Cd2Sn2Sb3P (#5) by r2SCAN+rVV10 (remark: the crystal is unstable) => reaction energy ΔE_rxn for loss of Cd as the elemental solid 0.09 eV per Cd atom